{"formula": "AgRb₂Cl₇", "sg": "C2/m", "xc": "DD-RSH-CAM", "calculated gap between filled and empty levels [eV]": 2.880}
{"formula": "Zn₃Cd₂O₅", "sg": "R3̄m", "case": "substitutional indium on the cadmium site, 1/8 substitution", "xc": "r2SCAN+D4", "substitution energy [eV]": -0.13}
{"formula": "(101) GaTa₄B surface", "sg": "P4/mcc", "case": "9.6 Å slab", "xc": "r2SCAN", "mean distance to the nearest neighbour [Å]": 2.382, "distance between the film's outermost nuclei [Å]": 8.283, "shortest distance between two atoms [Å]": 2.029}
{"formula": "SnZrS₄", "sg": "Pmc2₁", "case": "2D sheet, 2 ML", "xc": "rVV10", "ionization potential [eV]": 6.71}
{"formula": "(010) SnCdPbTe₃ surface", "sg": "Imm2", "case": "6.3 Å slab", "xc": "HSE06", "calculated band gap [eV]": 0.68}
{"formula": "MnPSe₄", "sg": "C2/m", "xc": "r2SCAN+rVV10", "net magnetic moment [μB per atom]": 0.40}
{"formula": "(112̄0) Ba₂H₃I surface", "sg": "P3̄m1", "case": "6.7 Å slab", "xc": "r2SCAN", "surface energy [J/m²]": 0.42}
{"formula": "(0001) RhIr₂Sc₄ surface", "sg": "R3̄m", "case": "7.3 Å slab", "xc": "HSE12s", "calculated band gap [eV]": 0.00}
{"formula": "(112̄0) InAg₃Au surface", "sg": "R3m", "case": "8.9 Å slab", "xc": "HSE06", "calculated band gap [eV]": 0.00}
{"formula": "(101̄0) HoNaS₂ surface", "sg": "R3̄m", "case": "4.5 Å slab", "xc": "r2SCAN", "remark": "not the ground state; doubtful: the cell isn't fully relaxed", "surface energy [J/m²]": 0.86}
{"formula": "Ga₂In₉Mg", "sg": "P4/mmm", "case": "substitutional zinc on the gallium site, 1/4 substitution", "xc": "r2SCAN", "density of states within about 0.4 eV of the Fermi level [states/eV per atom]": 0.392}
{"formula": "Hf₂YCa₃As₆", "sg": "C2/m", "case": "neutral hafnium vacancy, 36 atoms/cell", "xc": "rMS-RPBEl", "density of states within about 0.4 eV of the Fermi level [states/eV per atom]": 0.444}
{"formula": "GaZn₃La₄", "sg": "R3̄m", "xc": "PET-OMat-S (machine-learned potential)", "shear modulus (Hill average) [GPa]": 20.94, "Young's modulus (Hill average) [GPa]": 54.42, "elastic constant C11 [GPa]": 81.88, "elastic constant C12 [GPa]": 30.84, "elastic constant C13 [GPa]": 22.91, "elastic constant C33 [GPa]": 89.45}
{"formula": "BaAg2In2", "sg": "P4/nmm", "case": "(100) surface, 4.8 Å film", "xc": "PBEsol", "remark": "doubtful: the cells may differ in a second way, such as a distortion that only some of them made, so their differences needn't come from the stated change", "work function [eV]": 3.54}
{"formula": "TiTa₂SiC₄", "sg": "P3m1", "case": "substitutional bismuth on the tantalum site (site 1 of 2), 1/8 substitution", "xc": "PBEsol", "density of states within about 0.4 eV of the Fermi level [states/eV per atom]": 0.368}
{"formula": "MgAg5Bi2Se8", "sg": "P-42m", "case": "middle pair", "xc": "HSE06", "density of states within about 0.4 eV of the Fermi level [states/eV per atom]": 0.316}
{"formula": "W₃S₂", "sg": "I4/mmm", "xc": "rVV10", "volume [Å³ per atom]": 17.2}
{"formula": "(101) Pd₅NbMg₄ surface", "sg": "P4/mmm", "case": "8.7 Å slab", "xc": "r2SCAN+rVV10", "work function [eV]": 3.87}
{"formula": "Pt2Ge", "sg": "P31m", "xc": "PBEsol", "density of states within about 0.4 eV of the Fermi level [states/eV per atom]": 0.247}
{"formula": "Al₄Co₂TaTi", "sg": "P4mm", "case": "neutral titanium vacancy, 32-atom cell, μ_i = μ_i(pure element)", "xc": "r2SCAN", "formation energy [eV]": 3.11}
{"formula": "Sn₂GaSb", "sg": "I4̄2d", "xc": "vdW-DF-cx", "calculated band gap [eV]": 0.00}
{"formula": "(100) NiLa₃ surface", "sg": "Pnma", "case": "3.5 Å slab", "xc": "PBEsol", "work function [eV]": 3.01}
{"formula": "Zn₂Pd₃CuCa", "sg": "Fmm2", "xc": "PET-OMAD-S (machine-learned potential)", "volume [Å³ per atom]": 15.6}
{"formula": "CoTeMoO₆", "sg": "P2₁2₁2", "case": "2D sheet, 2 ML", "xc": "HISS", "remark": "not the ground state", "net magnetic moment [μB per atom]": 0.33}